Computed values

NaZnSnSb [P61] was studied in r2SCAN meta-GGA, where its formation energy equals -0.22 eV per atom. Within r2SCAN meta-GGA, TaIr$_3$B$_4$ [P6$_3$/m, no. 176] is found to have a formation energy of -0.33 eV per atom.